Simulation summary

transition-state theory on r2SCAN-D4//PBE0-D3(BJ) gives the gas-phase reaction BiH2(hmds) → BiH + SiMe3(NHSiMe3) (hmds: bis(trimethylsilyl)amido) (remark: not checked against measurements; the products need a change of spin) a log10 of the high-pressure rate constant in s⁻¹ (200 °C) of -1.2, a log10 of the high-pressure rate constant in s⁻¹ (300 °C) of 1.3 and a log10 of the high-pressure rate constant in s⁻¹ (400 °C) of 3.1.
HSE gives monoclinic (P21/c) Hf0.5Zr0.5O2 with Sc on 6.25% of the cation sites and F on 3.12% of the anion sites (stress-free, one quasi-random Hf15Zr15Sc2O62F2 cell) (remark: not checked against measurements) a mean optical permittivity of 4.32.
r2SCAN+rVV10 gives a gain peak (mostly the symmetric Si-H stretch of SiH3 bonded to Si) in the infrared difference spectrum (after less before, reacting groups only, field normal to the surface, 20 cm-1 line width) of the step SiH4(g) → SiH3* + H* (at two neighbouring top atoms (bare Si and bare Si)) on otherwise H-terminated Si(111) (1.2 nm² supercell) (remark: not checked against measurements; this method's intensities are noisy on Si and Ge, and weak ones by twofold or more; the product may have lower forms) an infrared intensity gained (per cell, as that of one line of the same height) of 22 km/mol.
r2SCAN with HSE06 band edges gives an erbium dopant on a carbon site in 3C-SiC (F-43m, no. 216) (remark: an unsure finite-size correction; this method missed its lab check; 4f levels left out) a transition level above valence band (+4/+3) of 0.36 eV, a transition level below conduction band (+4/+3) of 1.86 eV, a transition level above valence band (+3/+2) of 1.09 eV and a transition level below conduction band (+3/+2) of 1.14 eV.
B2GP-PLYP-D3(BJ)//ωB97X-D3(BJ) gives the gas-phase dissociation NiCp(OH) → NiCp + OH (remark: not checked against measurements) a bond dissociation energy at 0 K of 3.48 eV.
RPBE gives the Ti adatom on Al/Ti-terminated D022 Al3Ti(112) (ideal, unreconstructed surface) (remark: not checked against measurements; its lowest form is Ti on Al's site plus Al adatom; uses lower magnetic states in which it wasn't relaxed; this ideal face wouldn't be stable in equilibrium) an effective formation energy (against the bulk, stoichiometric crystal at 300 °C) of 1.84 eV.
r²SCAN predicts that an O atom (bonded to 4 In; 2.96 Å from the defect) (the lower in shift of 2 such) at an O vacancy (charge 0; the missing O was bonded to 3 In; nearest metals In at 1.7 Å, In at 2.1 Å, In at 2.1 Å, In at 3.1 Å and In at 3.6 Å) in amorphous In-Ga-Zn oxide (In:Ga:Zn = 10:1:1) (remark: not checked against measurements; a learned potential made the glass; with the core hole its sign may differ) has an initial-state O 1s binding-energy shift (relative to its element's mean in the defect-free film) of 0.12 eV and an initial-state O 1s binding-energy shift (relative to the same atom without the defect) of 0.15 eV.
r2SCAN ΔSCF predicts that a carbon–hydrogen defect pair (C(N)–H(i)) in cubic BN (charge 0, atom: B with 1 C at 1.56 Å and 3 N at 1.56 to 1.57 Å, 1.6 Å from the defect) (remark: such values missed their lab check, which had only other elements) has a core-level B 1s binding-energy shift (relative to the perfect crystal) of -0.92 eV, an initial-state part of the B 1s shift (relative to the perfect crystal) of -0.85 eV and a final-state (screening) part of the B 1s shift (relative to the perfect crystal) of -0.07 eV.